Calculated properties

Q: What does optB88-vdW//rev-vdW-DF2 give for the CHNHC/Ru(10-11) adsorption system (remark: the same calculation in rev-vdW-DF2 missed its lab check)?
A: The reaction energy to form it from the gases CH4, NH3 and H2 is 2.16 eV.

Q: What does r2SCAN+rVV10//rev-vdW-DF2 give for Mo(N(CH3)2)3 adsorbed on Mo(321) (remark: the same calculation in rev-vdW-DF2 missed its lab check)?
A: The E_form using solid Mo and CH4, NH3 and H2 gases as references is 2.93 eV.